## FeGa7Mo8O32 (Fmm2, #42)
r²SCAN+U results
ΔE_f: -2.01 eV per atom

## GdNiRh (Imma, #74)
DFT (r2SCAN) results
crystal elongation from the Wulff construction: 1
flatness of the equilibrium crystal shape: 1.04
relative area of the most exposed facet family in the Wulff construction: 22 %
average surface energy of the equilibrium crystal shape: 1.651 J/m²
formation energy of a 5-nanometer particle: -0.357 eV per atom
Wadell sphericity of the Wulff polyhedron: 0.97

## (120) Cs2Zn3SnP4 surface (Ibam, #72), against: CdTe
r²SCAN+rVV10 results
semilocal IP: 4.09 eV
EA (semi-local DFT): 3.62 eV

## Ta11NbN12 (R32), (10-11) surface
DFT (r2SCAN) results
surface energy: 3.36 J/m²